First-principles data

Task: estimate the EAM (force field) result for Co3Ni4Cu in P3m1, trigonal.
Answer: Hill-averaged shear modulus G_H 69.58 GPa, Hill Young's modulus E_H 182.7 GPa, elastic stiffness c11 279.6 GPa, elastic stiffness c12 139.3 GPa, elastic stiffness c13 86.99 GPa and elastic stiffness c33 280.5 GPa

Task: estimate the PBE+D3(BJ) result for MoSSe in P-6m2, hexagonal.
Answer: hole effective mass m_h* harmonically averaged over directions 0.789 m₀

Q: What does PBEsol give for Hf2PbC MAX phase (at the lattice parameters of Hf2InC)?
A: The density of states N(E) averaged over approximately E_F ± 0.2 eV is 0.420 states/eV per atom.

Q: What does PBEsol give for CdMnS2 in Cm (-1.6% uniaxial strain along [010])?
A: The magnetic moment is 0.00 μ_B/atom.

Task: estimate the PBEsol result for ScAgS2 in R3m, rhombohedral ([0001], [11-20] shear strain component = +3%).
Answer: E_strained − E_unstrained 0.764 meV/atom and τ 0.444 GPa

Task: estimate the PBEsol result for Al3PAs2 in P3m1, trigonal ((0001) biaxial strain, ε = +1.5%).
Answer: E_strained − E_unstrained 4.956 meV/atom and mean in-plane normal stress in the tension-positive convention 2.397 GPa

Task: estimate the PET-OMat-S (machine-learned potential) result for MgZnO2 in R3m, rhombohedral (under an applied pressure of 0.5 GPa).
Answer: mean atomic volume 12.3 Å^3/atom

Task: estimate the PBE0 result for Cs2AgAlCl6 in Fm-3m.
Answer: computed energy band gap 4.42 eV

Task: estimate the PET-OMAD-S (machine-learned potential) result for Sn3SiO8 in C2/m, monoclinic ((001) biaxial strain, ε = +0.5%).
Answer: E_strained − E_unstrained 0.516 meV/atom and mean in-plane normal stress in the tension-positive convention 1.504 GPa

Q: What does GFN1-xTB (tight binding) give for TaSi4C5 in P3m1 (-1.5% biaxial strain in the (0001) plane)?
A: The density of states N(E) averaged over approximately E_F ± 0.2 eV is 0.362 states/eV per atom, the E_strained − E_unstrained is 7.101 meV/atom and the mean in-plane normal stress in the tension-positive convention is -6.394 GPa.

Task: estimate the GW (G0W0 from PBE) result for In2SeS in R3m, rhombohedral.
Answer: computed E_g^dir 1.173 eV

Q: What does GFN1-xTB (tight binding) give for In2Al2P3As in R3m (-1.2% biaxial strain in the (0001) plane)?
A: The mean atomic volume is 23.4 Å^3/atom.